{"formula": "baddeleyite-type hafnium oxide", "case": "Al–Cu complex (Al_Hf–Cu_i), charge +3, spin 1/2, about C1 symmetry, nucleus: Hf with 7 O at 2.02 to 2.21 Å, 2.18 Å from the atom with the most spin", "xc": "r2SCAN on HSE06 geometries", "Voronoi spin population of the atom [electrons]": -0.011}